Formula & Space group & System & Theory & Remark & Result \\
\hline
Al,Gd-codoped m-Hf0.5Zr0.5O2 (P21/c), 3.12% Al and 3.12% Gd per cation site, compensating V_O on 1.56% of O sites & - & 0 GPa, Hf15Zr15AlGdO63 quasirandom supercell, single configuration & r2SCAN+rVV10 & not checked against measurements & isotropic aggregate bulk modulus, (K_V + K_R)/2 183 GPa; Hill shear modulus, G_H 97 GPa \\
sp²-bonded amorphous BN with a single Al interstitial & - & net charge +1, mean of the cells & r²SCAN & the glass is a bond-switching model & strain energy of the glass at the transition state of migration 0.10 eV \\
fluorinated MgO(111), with 13.1 bridging F per nm² & - & recoil ejection of MgF3 from the surface, outward kick normal to the surface on all of MgF3 including shared ligands, 3 Mg-O and 6 F-Mg bonds to the surface, Mg 0.96 Å below the highest atom, A = 0.91 nm², T = 0 K & r2SCAN molecular dynamics & not checked against measurements; it probably comes clear as an ion, and the cost of making it neutral is counted; the threshold for a recoil of one of its atoms alone could be quite different & minimum recoil energy for ejection 18.1 eV; threshold recoil energy divided by the unrelaxed removal energy 1.20 \\
reaction HCOOH* → HCO* + OH* on Ru(0001) precovered with 1.3 hfac per nm² & - & 1.59 nm² cell, hfac: hexafluoroacetylacetonate & RPBE//rev-vdW-DF2 & - & reverse reaction barrier with respect to separately adsorbed products 0.75 eV \\
2H-WSe2 & P63/mmc & O-P pair (O_Se–P_Se), 2H polytype, at the measured lattice, charge 0, C1 symmetry, local vibrational mode: the 4th highest of 7, mainly a stretch of W-P & r²SCAN & - & fraction of the mode's kinetic energy localized on the defect's P atom 0.85; squared amplitude of the normalized mass-weighted eigenvector on a W atom 2.40 Å from the defect P 0.09; inclination to the c axis of the motion of the phosphorus atom in the defect 32 deg \\
Ca-Zr co-doped h-BN-like AlN (8.33% Ca, 8.33% Zr of cation sites), constrained to be planar & - & -3% biaxial strain relative to the wurtzite phase's (0001) plane, one Al40Ca4Zr4N48 SQS cell & LDA & not checked against measurements & energy relative to the wurtzite film 558.3 meV per formula unit \\
a Ga vacancy with added 2 H near the interface of Al2O3 on GaN(0001) & - & 3.4 Å into the GaN from interface 1, the Ga face, (0001), of GaN against Al2O3 & HSE06 & one site in one model; the defect moves or rebonds away from this site; includes a wider rearrangement of the stack; an unsure charge correction; not checked against measurements & binding energy of 2 H atoms with respect to free atoms, positive for bound, Fermi level at the GaN valence-band edge 8.07 eV \\
amorphous In-Ga-Zn-O (In:Ga:Zn = 1:4:1) & - & Ga atom (neighbours O at 1.89, 1.94, 2.04 and 2.06 Å; H at 1.59 Å; nearest metal Ga at 3.06 Å; 1.59 Å from the defect) at an O vacancy holding one H (charge +1; as H on metal; the missing O was bonded to 1 In and 2 Ga; nearest metals Ga at 2.0 Å, In at 2.1 Å, Ga at 2.2 Å, Ga at 3.1 Å and In at 3.6 Å) & r²SCAN & not checked against measurements; a learned potential made the glass; without the cell's charged background, about 0.2 eV higher per unit of positive charge; with the core hole its sign may differ & initial-state Ga 1s core-level binding energy shift relative to the Ga average in the defect-free film -0.35 eV; Ga 1s BE shift (initial state only, same atom, defective minus pristine) -0.44 eV \\
cubic BN & - & C-vacancy pair (C_N–V_N), lowest-energy state along the hop path & HSE06 & not checked against measurements & V_rel (q = 0) 0.8 Å3 \\
H-terminated Si0.5Ge0.5(100)-(2×1) with one H per dimer atom & - & etch step (*Ge)GeH3 → *GeH + GeH2(g) (GeH2 leaving; once the site has reacted with 2 H2), 1.22 nm² surface cell & RPBE//r2SCAN+rVV10 & r2SCAN+rVV10 missed its lab check on barriers; a lower path may exist; one random arrangement of the alloy; the products lie above the transition state; the saddle covers only part of the step & ΔE‡ 1.28 eV; overall reaction barrier, taken as the greatest climb from any state to a later one on the energy profile including desorption 1.39 eV \\
Ga-Zn-O in the amorphous phase (Ga:Zn at. ratio 1:5) & - & O atom (neighbours Zn at 1.92 Å (which has 4 O), Zn at 1.93 Å (4 O), Zn at 2.00 Å (4 O), Zn at 2.03 Å (3 O); 6.33 Å from the defect) at an O vacancy holding one H (charge 0; as H on metal; the missing O was bonded to 2 Ga and 1 Zn; nearest metals Ga at 1.9 Å, Ga at 2.1 Å, Zn at 2.5 Å, Zn at 2.8 Å and Zn at 2.8 Å) & HSE06 on r2SCAN geometries & not checked against measurements; a learned potential made the glass; it may ionize in a larger cell; this form is never the stable one in HSE06 & ¹⁷O Fermi contact term -72.5 MHz; ¹⁷O HFC tensor principal value of least magnitude -64.4 MHz; intermediate-magnitude principal component of the oxygen-17 hyperfine interaction -64.9 MHz; largest-magnitude principal value of the ¹⁷O hyperfine tensor -88.3 MHz \\
bare GaN(10-10) & - & ordered monolayer of the phosphonic acid C11H25O3P (R-PO(OH)2 → RPO3H* + H*, R = undecyl, H* on a surface anion), 3.04 molecules per nm², 1 per cell & rev-vdW-DF2 & this kind of calculation missed its lab check; such changes were mostly too negative; protons moved, so the layer isn't quite the equation's product & WF shift vs. uncoated substrate (flat-band vacuum-level step) 0.43 eV \\
In2O3 (Ia-3) with I on 4.17% of the O sites (1.9×10²¹ cm⁻³) & - & periodic array of neutral dopants, at the undoped r2SCAN lattice, no spin-orbit coupling & TASK on r2SCAN geometries & not checked against measurements & Fermi level relative to the conduction band minimum 1.581 eV \\
gas-phase dissociative electron attachment e⁻ + Sn(OEt)4 → Sn(OEt)3 + OEt⁻ & - & - & B2GP-PLYP-D3(BJ)//ωB97X-D3(BJ) & not checked against measurements & thermodynamic energy threshold E_thr at 0 K 1.62 eV \\
β-Si3N4(0001) at surface densities of 6.0 F nm⁻² and 6.0 NH nm⁻² & - & etch step (*N)2SiF2 + CF4(g) → (*N)SiF3 + *N(CF3) (CF4 breaking the Si-N back bond; once the site has reacted with 1 HF; the site also has a dative bond to *NH2), 1.50 nm² surface cell & r2SCAN+rVV10 & this method missed its lab check on barriers & activation barrier relative to the adsorbed reactants 3.19 eV; barrier height relative to the separated reactants 2.94 eV; ΔE‡_rev 2.89 eV; largest energy rise from any state to a later one on the reaction profile (overall barrier) 3.19 eV \\
zinc-blende InP & F-43m & Ga on P's site, charge 0, spin 1, about C3v symmetry, nucleus: In with 4 P at 2.56 Å, 4.92 Å from the atom with the most spin, mean of 3 alike & DD-PBE0 on HSE06 geometries & the ground state is unsure & Voronoi spin population of the atom -0.001 electrons \\
SiH2I2* → SiHI2* + H* on Ru/Si-terminated CsCl-type RuSi(110) with 7.2 Cl/nm² preadsorbed & - & surface cell area 0.97 nm² & rev-vdW-DF2 & the surface itself rearranges; the layer rearranges into a higher form than its reference, and a lower one may exist & r(Si···H) of the scissile bond in the transition structure 3.57 angstrom; imaginary frequency of the transition state (magnitude, rigid slab) 372 1/cm; q_ads(TS), net Bader charge -0.09 e; zero-point vibrational energy correction to the forward reaction barrier -0.09 eV \\
B at the [1-10] Σ11 (332) symmetric tilt grain boundary in bcc W & - & Γ = 1/0.94 atoms/nm² & RPBE & the same calculation in r2SCAN missed its lab check & impurity segregation energy at the preferred site with respect to an interstitial position in bulk W (negative = exothermic) -2.74 eV \\
pristine Rh(111) slab & - & band of the umbrella of CH3 bonded to N (mixed with the antisymmetric deformation of CH3 bonded to Si; 2 modes per cell) at the reacting site after the step SiMe3(NMe2) → SiMe3* + NMe2*, cell area 1.0 nm² & r2SCAN+rVV10 & not checked against measurements; the product may have lower forms & IR band intensity per simulation cell (electric field along the surface normal) 3.1 km/mol \\
rutile GeO2 & P42/mnm & Al-Al pair (Al_Ge–Al_Ge), charge -1, spin 1/2, about Cs symmetry, nucleus: Al with 6 O at 1.84 to 2.01 Å, part of the defect, 2.01 Å from the atom with the most spin & HSE06 & - & aluminum-27 nuclear quadrupole coupling eQV_zz/h -4.72 MHz; η 0.86; Voronoi spin population of the atom -0.007 electrons; s contribution to the site's PAW-sphere spin magnetisation -0.002 electrons; site-projected net spin of p character (PAW sphere) -0.003 electrons; atomic d spin population ρ_d (PAW sphere) -0.002 electrons \\
In-Zn-O in the amorphous phase (In:Zn at. ratio 1:5) & - & O atom (bonded to 1 In and 3 Zn; 2.60 Å from the defect) at an O vacancy holding two H (charge +2; as one H on metal and a hydroxyl; the missing O was bonded to 2 In and 2 Zn; nearest metals Zn at 1.8 Å, In at 2.4 Å, In at 2.4 Å, Zn at 2.8 Å and Zn at 3.6 Å) & r²SCAN & not checked against measurements; a learned potential made the glass; without the cell's charged background, about 0.2 eV higher per unit of positive charge; with the core hole its sign may differ & initial-state O 1s core-level binding energy shift relative to the O average in the defect-free film 0.06 eV; O 1s BE shift (initial state only, same atom, defective minus pristine) 0.23 eV \\
the gas-phase protolysis InCp + HI → InI + CpH & - & - & ωB97M-V//ωB97X-D3(BJ) & - & κ_Eckart (highest TS, 100 °C) 1.7; κ_Eckart (highest TS, 200 °C) 1.4; κ_Eckart (highest TS, 300 °C) 1.2; κ_Eckart (highest TS, 400 °C) 1.2 \\
gas-phase dissociative ionization e⁻ + MgCpPh → MgPh + Cp⁺ + 2 e⁻ & - & - & PBE0-D3(BJ)//ωB97X-D3(BJ) & not checked against measurements & thermodynamic energy threshold E_thr at 0 K 11.71 eV \\
bare Ag(111) & - & ordered monolayer of the phosphonic acid C7H9O3P (R-PO(OH)2 → RPO3H* + ½ H2, R = benzyl) & BEEF-vdW on rev-vdW-DF2 geometries & not checked against measurements; a small difference, which magnifies errors & differential reaction energy per molecule from 3.47 to 3.97 molecules/nm² (negative = favorable) -1.0 eV; differential reaction energy per molecule from 3.97 to 4.63 molecules/nm² (negative = favorable) -0.8 eV \\